Calculated properties

Calculations on a Zr monomer on Pd(100) with DFT-PBEsol yield a nearest-neighbour distance to Pd at the preferred adsorption site of 2.45 Å, a zad − z_top(clean) at the lowest-energy site of 1.47 Å, a net Bader charge at the lowest-energy adsorption site of 1.43 e and an adatom spin moment magnitude (Hirshfeld) at the preferred adsorption site of 0.00 μB.